| crystal | space group | system | functional | calculated bandgap [eV] |
|---|---|---|---|---|
| ε′-FeH(11-20) surface | - | t_film = 5.2 Å | hybrid DFT (HSE06) | 0.00 |
| La2Pd3Zn6 | P-62m, No. 189 | - | hybrid DFT (HSE06) | 0.00 |